DFT results

Zn2SSe [P-4m2] by PBE → formation energy -0.8 eV/atom
PtCoNiSi6 [Imm2] by LDA → formation energy -0.5 eV/atom
CoRu2Si6 [Immm] by PBEsol → formation energy -0.5 eV/atom
Ti2TaCo6Al3 [Pmm2] by optB86b-vdW (remark: doubtful: it includes the strain energy of another functional's geometry) → formation energy -0.4 eV/atom